HSE06 run on interstitial O near the interface of amorphous La2O3 on amorphous SiO2, 5.3 Å into the amorphous La2O3 from interface 1, bonded to 3 La + 1 O at charge +2, bonded to 4 La at charge -2 (remark: one site in one model; this method missed its lab check) finished: isotropic O-17 hyperfine coupling constant of the atom with the largest spin density, charge state +1 = -80.6 MHz
rev-vdW-DF2 run on Co(CO)4 on Al/Co-terminated CoAl(110) with 4.4 preadsorbed CH3 per nm², 0.91 nm² cell (remark: the layer rearranges into a higher form than its reference, and a lower one may exist; a pose with a barely broken bond is lower; an adsorbed state may be short-lived; it may split as it lands) finished: shortest bond from adsorbate Co to surface Co = 2.48 Å, shortest Co–Al bond length between adsorbate and surface = 2.69 Å, shortest C–Co bond length between adsorbate and surface = 1.82 Å, length of the longest Co-C bond within the adsorbed species = 2.00 Å, length of the longest C-O bond within the adsorbed species = 1.19 Å
HSE06 on r2SCAN geometries run on amorphous In-Ga-O with In:Ga = 1:2, O vacancy (charge +1; the missing O was bonded to 1 In and 2 Ga; nearest metals Ga at 2.0 Å, In at 2.0 Å, Ga at 2.5 Å, Ga at 3.0 Å and Ga at 3.4 Å) (remark: not checked against measurements; a learned potential made the glass; this form is never the stable one in HSE06) finished: standard deviation of the full EPR spectrum due to In, Ga and H hyperfine splittings = 363.4 mT, residual In, Ga and H hyperfine-induced ESR width without the dominant nucleus (SD of the full spectrum about its centre) = 18.8 mT, participation ratio P of the spin distribution (~180-atom cell, whole cell = 1) = 0.033
r2SCAN + T-matrix run on wurtzite ZnO, Al substituting for Zn (AlZn), charge +1 (remark: not checked against measurements; the defect's scattering is probably a little low; a charged defect's resonance can depend on the cell's size) finished: frequency of the lowest phonon-scattering resonance, sharp or broad, determined from scattering phase shifts = 5.3 THz
collision-limit rate theory on CCSD(T)//ωB97X-D3(BJ) run on the gas-phase protolysis AlHF2 + H2 → AlH2F + HF (remark: the same calculation in ωB97M-V missed its lab check on rates; no saddle was found, and the real rate may be far lower) finished: upper bound on log10 k_HPL at 100 °C (k in cm³/molecule/s) = -32.9, upper bound on log10 k_HPL at 200 °C (k in cm³/molecule/s) = -27.6, upper bound on log10 k_HPL at 300 °C (k in cm³/molecule/s) = -24.2, upper bound on log10 k_HPL at 400 °C (k in cm³/molecule/s) = -21.8
transition-state theory on r2SCAN+rVV10 run on SiOCN (amorphous, 11 at% H, model formula Si40O40N18C10H14), reaction Si-O + HBr → Si-Br + H-O of one molecule with one Si-O bond, at one 1.64 Å bond picked as typical, with the attacked Si bonded to 2 O and 2 C, and the leaving O to 2 Si at an angle of 120° to the bond (remark: not checked against measurements; the glass is a bond-switching model; rough, as the saddle's unstable mode wasn't resolved; a higher saddle may lie on the way; no tunnelling or back reaction) finished: base-10 logarithm of the ZPE-inclusive rate prefactor in s⁻¹ at 900 °C = 12.0
r2SCAN run on Mo at the Σ5 (001) twist grain boundary in fcc Ir, substituting on the most open Ir site, one solute atom per 0.74 nm² (remark: this method missed its lab check) finished: ΔE_seg (bulk Ir substitutional reference, negative = exothermic segregation) = 0.24 eV
B3LYP-D4/C-PCM with no outer waters run on Rh(C2H3N3)(OH)(H2O)4²⁺ (aq), octahedral, singlet, ligand bound by 1 ring N, protonated at ring N; ligand, in any protonation state: 1,2,4-triazole finished: O–H bond length of the H with the most positive partial charge = 0.975 Å, vibrational zero-point energy = 469.5 kJ mol⁻¹, Rh coordination number = 6
LAK on r2SCAN geometries run on amorphous Ga-Zn-O with Ga:Zn = 5:1, Ga atom (bonded to 5 O; to 4 O without the defect; 2.52 Å from the defect) at interstitial H (charge -1; as a hydroxyl; nearest metals Ga at 2.5 Å, Ga at 2.5 Å, Ga at 2.5 Å, Zn at 2.6 Å and Ga at 3.2 Å) (remark: such values missed their lab check; a learned potential made the glass; metals trap two of the electrons) finished: quadrupole interaction constant C_Q of the ⁷¹Ga nucleus = 19.0 MHz
RPBE on r2SCAN geometries run on NbAl3 (No. 139), Ru substituting for Nb (RuNb), rich limits set by the pure elements or spontaneous vacancies, ignoring other compounds (remark: not checked against measurements) finished: heat of solution of bulk ruthenium at the Nb-rich limit = 0.55 eV, heat of solution of bulk ruthenium at the Al-rich limit = -1.12 eV
transition-state theory on RPBE with PBEsol's prefactor run on isolated Ti(ads) at step B (triangular microfacet) of Rh(111) (remark: the same calculation in r2SCAN+rVV10 missed its lab check on barriers) finished: jump rate per path parallel to the step at its foot, 25 °C = 1.1e+10 s⁻¹, jump rate per path parallel to the step at its foot, 100 °C = 2.8e+10 s⁻¹
r2SCAN on HSE06 geometries run on monoclinic ZrO2 (No. 14), C–Ti complex (CO–TiZr), charge -1, spin 1/2, on the O site with 4 Zr at a mean 2.21 Å, about C1 symmetry, nucleus: Ti with 6 O at 1.91 to 2.42 Å and 1 C at 1.99 Å, part of the defect, 1.99 Å from the atom with the most spin (remark: not checked against measurements; this charge is never the stable one) finished: ⁴⁷Ti QCC = -50.7 MHz
DD-r2SCAN run on cubic Y2O3 (No. 206), Ca substituting for Y (CaY), in its lowest form at each charge (remark: not checked against measurements) finished: lowest principal value of the elastic dipole tensor for q = -1, E_F = E_VBM (positive = expansive) = 2.5 eV, elastic dipole tensor, middle principal component, q = -1, E_F at VBM, positive if the defect expands the lattice = 2.5 eV, largest principal value of the elastic dipole tensor in charge state -1 with the Fermi level at the VBM (positive for lattice expansion) = 3.7 eV
HSE06 (partly with r2SCAN force constants) + T-matrix and Boltzmann transport run on 4H-SiC, Zn substituting for Si (ZnSi), 4H polytype, hexagonal (h) Si site, charge -1, 1 unpaired electron, no free-carrier scattering, averaged over directions (remark: the same calculation in r2SCAN missed its lab check on dopants that give free carriers; the defect's scattering is probably a little low; leaves out scattering by the defect's spin or reorientation; rough, as its electronic state depends on the k-points) finished: defect concentration for a 10% reduction in lattice thermal conductivity at 300 K = 2e+18 cm^-3, defect concentration for a 50% reduction in lattice thermal conductivity at 300 K = 4.9e+19 cm^-3
DD-PBE0 on HSE06 geometries run on diamond-cubic Ge (No. 227), substitutional Nb (NbGe), at the measured lattice, charge -1, spin 1, about Td symmetry, nucleus: Ge with 4 Ge at 2.44 to 2.45 Å, 4.04 Å from the atom with the most spin, mean of 12 alike finished: net spin within the atom's Voronoi cell = 0.014 electrons
rev-vdW-DF2 run on reaction Ru(tmm)(CO)3(g) + 6 AlH3(N(CH3)3)(g) → RuAl6(s) + 6 N(CH3)3(g) + 4/3 CH3CHCH2(g) + 3 CO(g) + 8 H2(g), tmm: trimethylenemethane (remark: this method missed its lab check, putting depositions too far uphill) finished: E_elec(products) − E_elec(reactants) = -0.34 eV, reaction free energy ΔG(T = 200 °C, p_i = 1 bar for each gas) = -7.64 eV, reaction free energy ΔG(T = 300 °C, p_i = 1 bar for each gas) = -9.07 eV, reaction free energy ΔG(T = 400 °C, p_i = 1 bar for each gas) = -10.52 eV
CCSD(T)//ωB97X-D3(BJ) run on gas-phase dissociative electron attachment e⁻ + Si(nBu)F3 → SiF3 + nBu⁻ (remark: not checked against measurements) finished: thermodynamic threshold (T = 0 K) = 4.23 eV
PBEsol (partly with r2SCAN force constants) + T-matrix and Boltzmann transport run on zinc blende ZnSe (No. 216), V_Se, charge +2, no free-carrier scattering, 1e20 defects/cm³ (remark: the same calculation in r2SCAN missed its lab check on dopants that give free carriers; the defect's scattering is probably a little low; a lower structure may have been missed; this charge state may not be the stable one) finished: κ_ph at T = 200 K = 12.5 W/m·K, κ_ph at T = 400 K = 7.45 W/m·K, κ_ph at T = 600 K = 5.28 W/m·K
PBE0-D3(BJ)//ωB97X-D3(BJ) run on gas-phase ion-pair formation e⁻ + YCp2(SH) → YCp2⁺ + SH⁻ + e⁻ (remark: not checked against measurements) finished: thermodynamic threshold (T = 0 K) = 6.74 eV
r2SCAN run on Rh interstitial in a-Zr2Al2O7, charge +1, mean over cells' lowest sites (remark: a learned potential made the glass) finished: Rh Bader charge = 0.48 e, M_tot = 0.0 Bohr magnetons
DD-PBE0 on HSE06 geometries run on wurtzite GaN (No. 186), In–Mg complex (InGa–MgGa), charge 0, spin 1/2, about C1 symmetry, nucleus: In with 4 N at 2.07 to 2.13 Å, part of the defect, 4.6 Å from the atom with the most spin (remark: may not be the lowest state of this charge; the cell is far too small for this state; sensitive to the k-mesh; the isotropic part lacks core polarization) finished: isotropic hyperfine coupling constant a_iso for ¹¹⁵In = -57.3 MHz, b(¹¹⁵In) (A∥ = a + 2b) = 2.92 MHz
r2SCAN run on monolayer NbOClI in the NbOI2 structure with alternating Cl and I bridges and metal–metal dimers across the Cl bridges, in a form with the cell's two metals shifted opposite ways, on the polar form's lattice (remark: not checked against measurements) finished: relative energy vs. the polar state = 6.85 meV per 8-atom cell
optB88-vdW on rev-vdW-DF2 geometries run on bare tetragonal SrTiO3(001), TiO2-ended, ordered monolayer of the sulfonic acid C4H10O3S (R-SO3H → RSO3* + H*, R = butyl, H* on a surface anion), 2.2 molecules per nm², 2 per cell (remark: this kind of calculation missed its lab check; such changes were mostly too negative) finished: change in work function after coating, taken as the vacuum-level step with band bending neglected = -0.10 eV
rev-vdW-DF2//r2SCAN+rVV10 run on hexafluoroacetylacetone (enol) adsorbed on hydroxylated monoclinic HfO2(001), with 7.6 bridging OH per nm², coverage 0.95 per nm², intact (remark: not checked against measurements; at best metastable, as a reacted form is lower in r2SCAN+rVV10) finished: adsorbate binding energy E_b (more negative = stronger binding) = -0.68 eV